Computed values

binary-encounter-Bethe (BEB) theory on Hartree-Fock orbitals with an ωB97M-V threshold gives gaseous GeCl(OMe) (name: chloro(methoxo)germanium) (remark: this method missed its lab check) a peak total electron-impact ionization cross section of 10.5 Å².
binary-encounter-Bethe (BEB) theory on Hartree-Fock orbitals with an ωB97M-V threshold gives gaseous BH(OH) (name: hydrido(hydroxo)boron) (remark: this method missed its lab check) a peak total electron-impact ionization cross section of 4.08 Å².
binary-encounter-Bethe (BEB) theory on G0W0 levels//ωB97X-D3(BJ) predicts that gaseous BrF5 (name: bromine pentafluoride) (remark: this method missed its lab check) has a peak total electron-impact ionization cross section of 9.20 Å².
binary-encounter-Bethe (BEB) theory on G0W0 levels//ωB97X-D3(BJ) predicts that gaseous GeMe3(NiPr2) (name: (diisopropylamino)trimethylgermane) (remark: this method missed its lab check) has a peak total electron-impact ionization cross section of 34.0 Å².
binary-encounter-Bethe (BEB) theory on G0W0 levels//ωB97X-D3(BJ) gives gaseous GeH2MeCl (name: chloro(methyl)germane) (remark: this method missed its lab check) a peak total electron-impact ionization cross section of 10.9 Å².
binary-encounter-Bethe (BEB) theory on G0W0 levels//ωB97X-D3(BJ) predicts that gaseous ZrClBr2 (name: dibromochlorozirconium) (remark: not checked against measurements) has a peak total electron-impact ionization cross section of 16.5 Å² and an electron energy at the peak of the ionization cross section of 63 eV.
binary-encounter-Bethe (BEB) theory on G0W0 levels//ωB97X-D3(BJ) gives gaseous Al(NH2)2 (name: diamidoaluminium) (remark: this method missed its lab check) a peak total electron-impact ionization cross section of 9.13 Å².
binary-encounter-Bethe (BEB) theory on Hartree-Fock orbitals with an ωB97M-V threshold predicts that gaseous SI2 (name: sulfur diiodide) (remark: this method missed its lab check) has a peak total electron-impact ionization cross section of 13.8 Å².
binary-encounter-Bethe (BEB) theory on G0W0 levels//ωB97X-D3(BJ) gives gaseous FeCl2(CO) (name: carbonyldichloroiron) (remark: not checked against measurements) a peak total electron-impact ionization cross section of 12.9 Å² and an electron energy at the peak of the ionization cross section of 82 eV.
binary-encounter-Bethe (BEB) theory on G0W0 levels//ωB97X-D3(BJ) gives gaseous WCl2Br2 (name: dibromodichlorotungsten) (remark: not checked against measurements) a peak total electron-impact ionization cross section of 20.4 Å² and an electron energy at the peak of the ionization cross section of 65 eV.
binary-encounter-Bethe (BEB) theory on Hartree-Fock orbitals with an ωB97M-V threshold gives gaseous Te(NH2)(NEtMe) (name: amido(ethylmethylamido)tellurium) (remark: this method missed its lab check) a peak total electron-impact ionization cross section of 17.6 Å².
binary-encounter-Bethe (BEB) theory on G0W0 levels//ωB97X-D3(BJ) gives gaseous SbClBr (name: bromochloroantimony) (remark: this method missed its lab check) a peak total electron-impact ionization cross section of 12.7 Å².
binary-encounter-Bethe (BEB) theory on G0W0 levels//ωB97X-D3(BJ) predicts that gaseous AcOtBu (name: tert-butyl acetate) (remark: this method missed its lab check) has a peak total electron-impact ionization cross section of 19.3 Å².
binary-encounter-Bethe (BEB) theory on Hartree-Fock orbitals with an ωB97M-V threshold predicts that gaseous ZnMe(NCO) (name: (isocyanato)(methyl)zinc) (remark: this method missed its lab check) has a peak total electron-impact ionization cross section of 9.83 Å².
binary-encounter-Bethe (BEB) theory on Hartree-Fock orbitals with an ωB97M-V threshold gives gaseous CH2ClI (name: chloroiodomethane) (remark: this method missed its lab check) a peak total electron-impact ionization cross section of 11.1 Å².
binary-encounter-Bethe (BEB) theory on Hartree-Fock orbitals with an ωB97M-V threshold predicts that gaseous Al(SiMe3)Cl (name: chloro(trimethylsilyl)aluminium) (remark: this method missed its lab check) has a peak total electron-impact ionization cross section of 18.7 Å².
binary-encounter-Bethe (BEB) theory on G0W0 levels//ωB97X-D3(BJ) gives gaseous Re(OH)4 (name: tetrahydroxorhenium) (remark: not checked against measurements) a peak total electron-impact ionization cross section of 14.0 Å² and an electron energy at the peak of the ionization cross section of 86 eV.
binary-encounter-Bethe (BEB) theory on G0W0 levels//ωB97X-D3(BJ) gives gaseous C3F6 (name: hexafluoropropene) (remark: this method missed its lab check) a peak total electron-impact ionization cross section of 11.4 Å².
binary-encounter-Bethe (BEB) theory on Hartree-Fock orbitals with an ωB97M-V threshold gives gaseous GaMe(Me-amd) (name: (N,N'-dimethylacetamidinato)(methyl)gallium) (remark: this method missed its lab check) a peak total electron-impact ionization cross section of 20.0 Å².
binary-encounter-Bethe (BEB) theory on G0W0 levels//ωB97X-D3(BJ) predicts that gaseous SiCl2(NH2) (name: amidodichlorosilicon) (remark: this method missed its lab check) has a peak total electron-impact ionization cross section of 12.7 Å².
binary-encounter-Bethe (BEB) theory on G0W0 levels//ωB97X-D3(BJ) gives gaseous S2F2 (name: disulfur difluoride) (remark: this method missed its lab check) a peak total electron-impact ionization cross section of 8.58 Å².
binary-encounter-Bethe (BEB) theory on Hartree-Fock orbitals with an ωB97M-V threshold predicts that gaseous B(tBu)Cl2 (name: (tert-butyl)dichloroborane) (remark: this method missed its lab check) has a peak total electron-impact ionization cross section of 18.0 Å².
binary-encounter-Bethe (BEB) theory on G0W0 levels//ωB97X-D3(BJ) gives gaseous HfH3Cl (name: chlorotrihydridohafnium) (remark: not checked against measurements) a peak total electron-impact ionization cross section of 9.38 Å² and an electron energy at the peak of the ionization cross section of 64 eV.
binary-encounter-Bethe (BEB) theory on G0W0 levels//ωB97X-D3(BJ) predicts that gaseous InCl(OiPr) (name: chloro(isopropoxo)indium) (remark: this method missed its lab check) has a peak total electron-impact ionization cross section of 18.3 Å².